Simulation summary

r²SCAN predicts that YNi4Al [F-43m, cubic] has a mean Bader basin volume (Y) of 13.3 Å³, a mean Bader basin volume (Ni) of 13.8 Å³ and a mean Bader basin volume (Al) of 12.2 Å³.
r2SCAN+U gives A-site-ordered BaPrMn2O6 a mean Bader basin volume (Ba) of 20.2 Å³, a mean Bader basin volume (Pr) of 16.1 Å³, a mean Bader basin volume (Mn) of 7.0 Å³ and a mean Bader basin volume (O) of 11.4 Å³.